AlGa3O4P4Zn4 (P1, No. 1) / r²SCAN / mean distance from Al to its nearest neighbour: 1.800 Å
Al2AsIn2NP2 (Pm, No. 6) / r²SCAN / mean distance from Al to its nearest neighbour: 1.898 Å / mean distance from In to its nearest neighbour: 2.405 Å